Within DFT (r2SCAN), TiNb2Ir5 (space group Pbam) is found to have a ħω_p of 3.38 eV, a r.m.s. Fermi speed of 3.53 ×10⁵ m/s, a ρλ of 16.7 ×10⁻¹⁶ Ω m², a minimum plasma frequency of 2.76 eV, a largest principal value of ωp of 4.03 eV and a product of resistivity and electron mean free path along the most favourable axis of 12.4 ×10⁻¹⁶ Ω m².
LaMgAuAl2 (space group Imm2) was studied in DFT (r2SCAN), where its CIELAB lightness L* equals 81, its a* value equals 0.00, its color parameter b* equals 3 and its chroma C* equals 3.
Li₂AuCd₂ (space group C2/m) was studied in DFT (r2SCAN), where its ħω_p equals 7.12 eV, its r.m.s. Fermi speed equals 10.8 ×10⁵ m/s, its ρλ equals 11.1 ×10⁻¹⁶ Ω m², its minimum plasma frequency equals 5.87 eV, its largest principal value of ωp equals 7.69 eV and its product of resistivity and electron mean free path along the most favourable axis equals 9.92 ×10⁻¹⁶ Ω m².
Within r2SCAN+rVV10, C₂₀H₂₂Br₂I₂N₈O₄S₂ (space group P1̄) is found to have a me* of 3.10 m₀.